Computed values

Within r²SCAN, the (010) facet of PtHfSi in P2<sub>1</sub>/m (5.8 Å film) is found to have a density of states within about 0.2 eV of the Fermi level of 0.540 states/eV per atom.